LAK on r²SCAN geometries predicts that an O atom (bonded to 1 In and 2 Ga; 2.60 Å from the defect) at interstitial H (charge -1; as a hydroxyl; nearest metals Ga at 2.4 Å, In at 2.6 Å, Ga at 2.7 Å, Ga at 2.9 Å and Zn at 3.1 Å) in amorphous phase of InGaZnO₄ (3 K/ps quench) (remark: such values missed their lab check; a learned potential made the glass; metals trap two of the electrons, and in HSE06 such forms are almost never as stable as charge +1) has a ¹⁷O quadrupolar coupling constant C_Q of 4.04 MHz. r²SCAN predicts that an O atom (bonded to 1 In, 1 Ga and 1 Zn; 3.54 Å from the defect) at an O vacancy (charge 0; the missing O was bonded to 3 In and 1 Zn; nearest metals Zn at 1.7 Å, In at 1.8 Å, In at 2.2 Å, In at 2.6 Å and Zn at 3.5 Å) in non-crystalline In–Ga–Zn oxide with [In]:[Ga]:[Zn] = 2:1:1 (remark: such values missed their lab check; a learned potential made the glass) has a ¹⁷O quadrupolar coupling constant C_Q of 5.42 MHz and an asymmetry parameter η of the electric field gradient tensor of 0.12.